With rev-vdW-DF2, we obtain for the AlH3Cl/Rh(111) adsorption system a net charge of the adsorbed species by Bader analysis of 0.72 e, a work function change upon adsorption at one adsorbate per 1.01 nm² of 0.27 eV and a harmonic ν_max of the adsorbate of 1849 cm⁻¹. Calculations on hydrogen adatom on the silicon-terminated Mo3Si(110) surface with rev-vdW-DF2 yield a net charge of the adsorbed species by Bader analysis of -0.38 e, a work function change upon adsorption at one adsorbate per 1.35 nm² of -0.01 eV and a harmonic ν_max of the adsorbate of 1217 cm⁻¹. Calculations on surface-bound CH2CHCH2 on silicon-terminated CoSi2(111) with rev-vdW-DF2 yield a net charge of the adsorbed species by Bader analysis of -0.85 e, a work function change upon adsorption at one adsorbate per 1.12 nm² of -0.66 eV and a harmonic ν_max of the adsorbate of 3056 cm⁻¹. With rev-vdW-DF2, we obtain for Mo(N(CH3)2)3 adsorbed on Si-terminated hexagonal MoSi2(10-11) a net charge of the adsorbed species by Bader analysis of -0.76 e, a work function change upon adsorption at one adsorbate per 1.78 nm² of -1.30 eV and a harmonic ν_max of the adsorbate of 3041 cm⁻¹. With rev-vdW-DF2, we obtain for CH3N(CH3)CH2CHN(CH3)CH3 adsorbed on Ni-terminated δ-Ni2Si(100) (axes b < a < c) a net charge of the adsorbed species by Bader analysis of 0.12 e, a work function change upon adsorption at one adsorbate per 1.05 nm² of -1.81 eV and a harmonic ν_max of the adsorbate of 3049 cm⁻¹. With rev-vdW-DF2, we obtain for Ir(cyclo[CCHCHCHCH])(CH2CHCHCH2) on Ir(111) a net charge of the adsorbed species by Bader analysis of -0.21 e, a work function change upon adsorption at one adsorbate per 1.61 nm² of -1.14 eV and a harmonic ν_max of the adsorbate of 3099 cm⁻¹. Calculations on Mo((CH3)3CN)2(N(CH3)2)2 adsorbed on Mo(110) precovered with 3.4 N(CH3)2 per nm² (surface cell area 1.75 nm²) with rev-vdW-DF2 yield a net charge of the adsorbed species by Bader analysis of -0.06 e, a ΔΦ (after minus before adsorption) of -0.05 eV and a harmonic ν_max of the adsorbate of 3035 cm⁻¹. With rev-vdW-DF2, we obtain for H adatom on Cu(111) a net charge of the adsorbed species by Bader analysis of -0.27 e, a work function change upon adsorption at one adsorbate per 0.9 nm² of -0.01 eV and a harmonic ν_max of the adsorbate of 1028 cm⁻¹. Calculations on Ti(NH2)F4(ads) on TiN(100) with N/Ti termination with rev-vdW-DF2 yield a net charge of the adsorbed species by Bader analysis of -1.07 e, a work function change upon adsorption at one adsorbate per 1.07 nm² of 1.30 eV and a harmonic ν_max of the adsorbate of 3450 cm⁻¹. Calculations on benzaldehyde adsorbed on 4H-SiC(0001), with one OH on each top Si atom (non-dissociative adsorption, θ = 1.02 nm⁻²) with r2SCAN+rVV10 (remark: an idealized termination) yield a net charge of the adsorbed species by Bader partitioning of 0.03 e and an adsorption-induced change in vacuum level, ΔE_vac of -0.20 eV. With r2SCAN+rVV10, we obtain for Zr(NMe2)4 adsorbed on bare NiAl(110) (non-dissociative adsorption, θ = 1.08 nm⁻²) a net charge of the adsorbed species by Bader partitioning of -0.50 e and a change in surface work function due to the adsorbate of -1.50 eV. With r2SCAN+rVV10, we obtain for CoCp2 adsorbed on bare α-quartz SiO2(0001), closed by siloxane bridges (coverage 0.70 per nm², intact) a net charge of the adsorbed species by Bader partitioning of 0.01 e, an adsorption-induced change in vacuum level, ΔE_vac of -0.02 eV and an absolute value of the Hirshfeld magnetic moment on the adsorbate of 0.98 Bohr magnetons. With r2SCAN+rVV10, we obtain for BCl3 adsorbed on the fluorinated m-ZrO2(-111) surface with a surface F density of 18.0 nm⁻² (non-dissociative adsorption, θ = 0.75 nm⁻²) (remark: the surface is metastable, as it has a lower form; a bond of the surface opens) a net charge of the adsorbed species by Bader partitioning of 0.20 e and an adsorption-induced change in vacuum level, ΔE_vac of -0.12 eV. With r2SCAN+rVV10, we obtain for OH/fluorinated rutile-SnO2(110) (F_t 4.7 nm⁻², F_br 4.7 nm⁻²) (non-dissociative adsorption, θ = 0.78 nm⁻²) a net charge of the adsorbed species by Bader partitioning of 0.05 e, an adsorption-induced change in vacuum level, ΔE_vac of -0.26 eV and an absolute value of the Hirshfeld magnetic moment on the adsorbate of 0.93 Bohr magnetons. With r2SCAN+rVV10, we obtain for XeF2 adsorbed on Si(111), with one H on each top Si atom (coverage 0.87 per nm², intact) (remark: at best metastable, as a reacted form is lower in r2SCAN+rVV10) a net charge of the adsorbed species by Bader partitioning of -0.03 e and an adsorption-induced change in vacuum level, ΔE_vac of 0.01 eV. Calculations on EtNH2 adsorbed on bare α-Al2O3(0001) (coverage 0.73 per nm², intact) with r2SCAN+rVV10 yield a net charge of the adsorbed species by Bader partitioning of 0.03 e and an adsorption-induced change in vacuum level, ΔE_vac of -0.75 eV. With rev-vdW-DF2, we obtain for Ti(N(CH3)2)2 adsorbed on Si-terminated C49-TiSi2(021) (axes a < c < b) a net charge of the adsorbed species by Bader analysis of 0.23 e, a work function change upon adsorption at one adsorbate per 1.36 nm² of -1.01 eV and a harmonic ν_max of the adsorbate of 3009 cm⁻¹. With r2SCAN+rVV10, we obtain for SiCl4 adsorbed on InP(100)-(2×2), ending in P dimers with one H each (coverage 0.72 per nm², intact) (remark: at best metastable, as a reacted form is lower in r2SCAN+rVV10) a net charge of the adsorbed species by Bader partitioning of -0.03 e and an adsorption-induced change in vacuum level, ΔE_vac of -0.17 eV. Calculations on SiH2Cl2 adsorbate on (2×1)-reconstructed diamond(100) terminated by one H per surface dimer atom (non-dissociative adsorption, θ = 0.99 nm⁻²) with r2SCAN+rVV10 yield a net charge of the adsorbed species by Bader partitioning of -0.01 e and an adsorption-induced change in vacuum level, ΔE_vac of -0.08 eV. With rev-vdW-DF2, we obtain for the CFCO/Ru(0001) adsorption system a net charge of the adsorbed species by Bader analysis of -0.92 e, a work function change upon adsorption at one adsorbate per 1.02 nm² of 0.34 eV and a harmonic ν_max of the adsorbate of 1372 cm⁻¹. Calculations on SiClN(C(CH3)(NCH3))(CH3) adsorbed on Si-terminated IrSi(011) (axes b < a < c) with rev-vdW-DF2 yield a net charge of the adsorbed species by Bader analysis of 0.51 e, a work function change upon adsorption at one adsorbate per 1.57 nm² of -1.05 eV and a harmonic ν_max of the adsorbate of 3085 cm⁻¹. With r2SCAN+rVV10, we obtain for Ti(OiPr)4 adsorbed on β-Si3N4(0001) with 6.0 OH and 6.0 NH per nm² (coverage 0.67 per nm², intact) (remark: the surface is metastable, as it has a lower form) a net charge of the adsorbed species by Bader partitioning of 0.08 e and an adsorption-induced change in vacuum level, ΔE_vac of -1.58 eV. Calculations on AlH2 adsorbed on W(110) with rev-vdW-DF2 (remark: some starts fell apart, so it may be short-lived) yield a net charge of the adsorbed species by Bader analysis of 0.22 e, a work function change upon adsorption at one adsorbate per 1.14 nm² of 0.09 eV and a harmonic ν_max of the adsorbate of 1875 cm⁻¹. Calculations on CH3N(CH)CCH2(ads) on CoAl(110) with Al/Co termination with rev-vdW-DF2 yield a net charge of the adsorbed species by Bader analysis of -1.08 e, a work function change upon adsorption at one adsorbate per 0.91 nm² of -1.17 eV and a harmonic ν_max of the adsorbate of 3055 cm⁻¹.